Formula  Space group  Method  Cell volume per atom [Å3/atom]
TaRh4Al5  P4/mmm  GGA-PBEsol  14